With DFT-PBEsol, we obtain for IrCo4Ni2 in R3m (-2% biaxial strain in the (0001) plane) a volume of 10.8 Å³/atom.
With PET-OMat-S+D3(BJ) (machine-learned potential), we obtain for tetragonal potassium hexabromostannate in I4/m a volume of 32.5 Å³/atom.